Task: estimate the PBEsol ΔSCF on HSE06 geometries result for an O atom (bonded to 1 H at 0.97 Å and 2 Hf at 2.10 to 2.29 Å; bonded to the added H; 1.4 Å into the amorphous HfO2 from the interface) at an O vacancy with added 2 H (charge +4; 0.7 Å into the amorphous HfO2 from the interface) in a stack of HfO<sub>2</sub> on In<sub>3</sub>GaZn<sub>2</sub>O<sub>8</sub> (both amorphous) (remark: atoms' shifts narrowly missed their lab check; one small model of the interface; includes a wider rearrangement of the stack; the passivant doesn't stay bonded at the defect).
Answer: ΔBE(O 1s) vs. the interior mean of defect-free amorphous HfO<sub>2</sub> 1.68 eV, initial-state component of the O 1s binding-energy shift, referenced to the average peak position inside the pristine a-HfO<sub>2</sub> 1.00 eV and O 1s CLS, screening part (ref. mean line inside defect-free a-HfO<sub>2</sub>) 0.68 eV

Task: estimate the HSE06 ΔSCF on r²SCAN+rVV10 geometries result for an O atom (bonded to C and Hf; accepting an H bond from O; one of 4 alike) of intact adsorbed Hf(OiPr)4 on amorphous SiO<sub>2</sub> with 4.1 OH groups/nm² (coverage 0.34 per nm²) (remark: not checked against measurements; one small patch, and a learned potential made the glass; the surface is metastable, as it has a lower form; at best metastable, as a reacted form is lower).
Answer: core-level O 1s binding-energy shift (relative to O bonded to C and Hf in gaseous Hf(OiPr)4) -0.06 eV

Task: estimate the PBEsol ΔSCF on r²SCAN+rVV10 geometries result for an O atom (in CH4AlO; bonded to H and Al, and to Hf of the surface; accepting an H bond from O, donating an H bond to O) of the adsorbed product of the step O-AlMe2* + H2O → O-AlMe(OH)* + CH4 (earlier: AlMe3 monomer binds at O-H and loses Me as CH4) on amorphous HfO<sub>2</sub> with 6.7 OH groups/nm² (coverage 0.84 per nm²) (remark: not checked against measurements; one small patch, and a learned potential made the glass; the product may have lower forms).
Answer: O 1s chemical shift referenced to the oxygen atom bonded to 2 H in the free H<sub>2</sub>O molecule -3.43 eV

Q: What does HSE06 ΔSCF on r²SCAN geometries give for the germanium–germanium complex (Ge<sub>Y</sub>–Ge<sub>Y</sub>) in C-type yttria (charge +2, on the Y site with 6 O at 2.25 to 2.33 Å, atom: O with 1 Ge at 1.82 Å and 3 Y at 2.44 to 2.58 Å, 1.8 Å from the defect) (remark: such values missed their lab check)?
A: The ΔE<sub>B</sub>(O 1s) relative to the perfect crystal is 1.53 eV.

Q: What does r²SCAN ΔSCF give for the O atom (of those within 4 Å) whose 1s level changes most at interstitial H (charge -1) in amorphous oxide with a metal composition of In:Ga:Zn = 3:1:1 (remark: not checked against measurements; a learned potential made the glass; without the cell's charged background, about 0.2 eV higher per unit of positive charge; some sites aren't minima in HSE06; some sites include a lasting rearrangement of the glass; most sites probably have a lower form)?
A: The O 1s core-level shift (CLS) averaged over the 5 sites with 4 In as bonded neighbours and referenced to the mean O binding energy in the defect-free film is -0.60 eV, the site-averaged oxygen 1s core-electron binding energy shift (ΔCEBE) for the 3 sites bonded to 1 indium and 2 gallium atoms, relative to the oxygen mean in the defect-free film is 0.01 eV and the avg. ΔBE(O 1s) (3 sites bonded to 1 In + 1 Ga + 1 Zn, vs. mean O BE of the defect-free film) is -0.31 eV.

Task: estimate the LAK ΔSCF on r²SCAN geometries result for an O atom (neighbours In at 2.03 Å (which has 5 O), In at 2.11 Å (5 O), In at 2.19 Å (4 O); 2.59 Å from the defect) at an O vacancy (charge +2; the missing O was bonded to 3 In; nearest metals In at 2.3 Å, In at 2.5 Å, In at 2.8 Å, In at 3.0 Å and In at 3.1 Å) in amorphous In-Ga-Zn oxide (In:Ga:Zn = 4:1:1) (remark: not checked against measurements; a learned potential made the glass; without the cell's charged background, about 0.2 eV higher per unit of positive charge).
Answer: O 1s core-level binding energy shift relative to the O average in the defect-free film -0.28 eV

Task: estimate the r²SCAN ΔSCF result for the oxygen–aluminum complex (O<sub>i</sub>–Al<sub>La</sub>) in hexagonal lanthana (charge -2, atom: O with 6 La at 2.44 to 2.76 Å and 8 O at 2.62 to 3.12 Å, part of the defect) (remark: such values missed their lab check).
Answer: O 1s core-level binding energy shift relative to the average over O sites in the perfect crystal -1.06 eV, initial-state contribution to the O 1s core-level shift relative to the average over O sites in the perfect crystal -1.05 eV and core-hole screening component of the O 1s XPS chemical shift with respect to the mean over oxygen sites in the defect-free crystal -0.01 eV

Q: What does r²SCAN ΔSCF give for the vacancy–potassium complex (V<sub>O</sub>–K<sub>Sn</sub>) in alpha-tin monoxide [P4/nmm] (charge +1, atom: O with 3 Sn at 2.13 to 2.18 Å and 1 K at 2.62 Å, 2.6 Å from the defect) (remark: such values missed their lab check)?
A: The ΔE<sub>B</sub>(O 1s) relative to the perfect crystal is -0.12 eV, the O 1s BE shift due to initial-state effects, relative to the perfect lattice is -0.27 eV and the screening contribution to the O 1s binding-energy shift with respect to the pristine crystal is 0.15 eV.